First-principles data

crystal  system  method  remark  vertical electron photoionization energy of the defect in charge state 0 [eV]  vertical emission energy for radiative capture of a hole by the defect in charge state 0 [eV]
wurtzite AlN  H_{i}-Sc_{Al}, net spin 0 μB at charge +1 and 1 μB at charge 0, in a metastable form at charge 0  hybrid DFT (HSE06)  one charge is never the lowest (negative U); such energies were too low in their lab check  1.91  3.68